Formula  Space group  Theory  Result  experimental value
wurtzite GaAs  P63mc  r2SCAN+rVV10  calculated smallest direct band-gap energy Eg,dir 1.04 eV  GaAs (sphalerite, F-43m): band gap = 1.42 eV (298 K)
NiN2O2F4  C2/m  hybrid DFT (HSE06)  calculated smallest direct band-gap energy Eg,dir 2.55 eV  -
ZrNbO3N  P21  hybrid DFT (HSE06)  calculated smallest direct band-gap energy Eg,dir 3.85 eV  -
Cu₃InO₃  P1̄  DFT (r2SCAN)  calculated smallest direct band-gap energy Eg,dir 0.52 eV  -
CsFeTe2  I-4m2  hybrid DFT (HSE06)  calculated smallest direct band-gap energy Eg,dir 1.29 eV; calculated energy gap including spin-orbit interaction 0.98 eV  -
Al₂₀Cu₃Sb₂₁  P3  HSEsol  calculated smallest direct band-gap energy Eg,dir 1.37 eV; calculated energy gap including spin-orbit interaction 1.08 eV; density ρ 4.49 g cm⁻³; E_compound − E_competing phases 44 meV per atom  -
indium(III) telluride (In₂Te₃)  Imm2  r2SCAN+rVV10  calculated smallest direct band-gap energy Eg,dir 0.62 eV  In2Te3 (F-43m): smallest direct gap = 1.14 eV (298 K)
BaZr(BO3)2  R-3c  hybrid DFT (HSE06)  calculated smallest direct band-gap energy Eg,dir 6.03 eV  -
Lu₂NiO₄  Cccm  r2SCAN+U  calculated smallest direct band-gap energy Eg,dir 2.48 eV  -
GeN  R3̄m  DFT (r2SCAN)  calculated smallest direct band-gap energy Eg,dir 1.05 eV  -
MoO₇Ta₂  C2/c  r2SCAN+U  calculated smallest direct band-gap energy Eg,dir 0.91 eV  -
BeAlBO4  Cmcm  hybrid DFT (HSE06)  calculated smallest direct band-gap energy Eg,dir 8.12 eV  -